DFT results

an isolated pair of neutral Hf and Ta atoms, lowest electronic state found, relative to the separate atoms
functional: scalar-relativistic LDA
remark: not checked against measurements; lacks spin-orbit coupling, which matters here
interaction energy (1.8 Å apart): -0.857 eV
interaction energy (2 Å apart): -3.745 eV
interaction energy (2.2 Å apart): -4.527 eV

an isolated pair of neutral O and Ga atoms, lowest electronic state found, relative to the separate atoms
functional: scalar-relativistic r2SCAN
remark: not checked against measurements
interaction energy (0.4 Å apart): 954.7 eV
interaction energy (0.45 Å apart): 670.7 eV
interaction energy (0.5 Å apart): 482.4 eV
interaction energy (0.6 Å apart): 266.0 eV
interaction energy (0.7 Å apart): 156.1 eV
interaction energy (0.8 Å apart): 94.07 eV

isolated C⁰–Cl⁰ atom pair, lowest electronic state found, relative to the separate atoms
functional: scalar-relativistic PBE0
remark: not checked against measurements
interaction energy (0.35 Å apart): 733.4 eV
interaction energy (0.4 Å apart): 522.8 eV
interaction energy (0.45 Å apart): 384.5 eV
interaction energy (0.5 Å apart): 291.5 eV
interaction energy (0.6 Å apart): 180.2 eV
interaction energy (0.7 Å apart): 114.1 eV

Cr–Cr pair (neutral atoms, isolated), lowest electronic state found, relative to the separate atoms
functional: scalar-relativistic CCSD(T)
remark: not checked against measurements; less sure, as one determinant describes the pair poorly
interaction energy (1.2 Å apart): 12.09 eV
interaction energy (1.3 Å apart): 5.039 eV
interaction energy (1.4 Å apart): 2.008 eV

an isolated pair of neutral Cl and Se atoms, lowest electronic state found, relative to the separate atoms
functional: scalar-relativistic MP2
remark: not checked against measurements
interaction energy (0.4 Å apart): 2096.0 eV
interaction energy (0.45 Å apart): 1550.6 eV
interaction energy (0.5 Å apart): 1142.4 eV
interaction energy (0.6 Å apart): 627.5 eV
interaction energy (0.7 Å apart): 374.1 eV
interaction energy (0.8 Å apart): 238.8 eV

isolated Mn⁰–W⁰ atom pair, lowest electronic state found, relative to the separate atoms
functional: scalar-relativistic PBE0
remark: not checked against measurements; lacks spin-orbit coupling, which matters here
interaction energy (1.6 Å apart): 3.359 eV
interaction energy (1.8 Å apart): 0.513 eV
interaction energy (2 Å apart): -0.536 eV

an isolated pair of neutral In and I atoms, lowest electronic state found, relative to the separate atoms
functional: scalar-relativistic MP2
remark: not checked against measurements
interaction energy (0.8 Å apart): 746.7 eV
interaction energy (0.9 Å apart): 475.9 eV
interaction energy (1 Å apart): 301.2 eV
interaction energy (1.1 Å apart): 191.8 eV
interaction energy (1.2 Å apart): 123.8 eV
interaction energy (1.3 Å apart): 81.05 eV

isolated V⁰–Pt⁰ atom pair, lowest electronic state found, relative to the separate atoms
functional: scalar-relativistic CCSD(T)
remark: not checked against measurements; lacks spin-orbit coupling, which matters here
interaction energy (1.6 Å apart): 2.732 eV